| Compound | Space group | Case | Method | Remark | Result |
|---|---|---|---|---|---|
| Ga$_{2}$SnTe | I-42d, #122 | - | PBEsol | - | volume 29.6 Å^3/atom |
| BaGaTaO$_{5}$ | C2/c, #15 | $\mathrm{Cd_{Ga}}$ defect, 1 in 4 | r2SCAN+rVV10 | - | net spin magnetization integrated over the cell 1 μB; highest spin moment of any atom 0.196 μB |
| Ag$_{2}$AlF$_{5}$ | - | thin (010)-oriented layer, about 14 Å thick (on the ordered crystal's own axes) | PBEsol | - | lattice parameter along the a axis 3.697 Å; b-axis length 9.898 Å; average nearest-neighbor distance 1.937 Å; thickness d from the bottommost to the topmost atom 13.47 Å |
| Sn2Ge7Si7 | Pm | As substituting for Sn (next to 3 Ge and 1 Si), 1 in 4 | SevenNet-0 (machine-learned potential) | - | substitutional energy -0.23 eV |
| Nb$_{2}$Co(101) surface | I4/mcm, #140 | 5.7 Å film | PBEsol | - | surface formation energy 2.84 J/m² |
| B-tantalum(V) oxide | - | $\mathrm{Ir_{Ta}}$ defect, 1 in 8 | r2SCAN | doubtful: the result may have an error that comes from the set-up or the analysis | highest spin moment of any atom 0.796 μB |
| lanthanum indium oxide(11-20) surface | P6$_{3}$/mmc, #194 | 7.6 Å film | PBEsol | - | calculated direct band gap 2.260 eV |
| Fr4AuCl3 | Cmmm | - | r2SCAN+rVV10 | - | calculated widest DOS gap near the Fermi level E$_{F}$ 3.340 eV; calculated ε(lowest unoccupied) − ε(highest occupied) 3.340 eV |
| HfZr4C5 | I4/mmm | (110) surface, 7.0 Å film | HISS | - | calculated VBM–CBM gap 0.00 eV |
| MoAl5 | P6322 | - | HSE12s | - | density of states within about 0.4 eV of the Fermi energy 0.161 states/eV per atom |
| Fe2CoPt3Ni2 | Pmmm | Mn substituting for Fe, 1 in 8 | PET-OMat-S (machine-learned potential) | - | substitutional energy -0.27 eV |
| Ga3AlP3As | Pm | neutral Ga-on-P antisite (next to 2 Al and 2 Ga), 32-atom cell | HSE06 | - | calculated widest DOS gap near the Fermi level E$_{F}$ 1.039 eV; calculated ε(lowest unoccupied) − ε(highest occupied) 0.148 eV |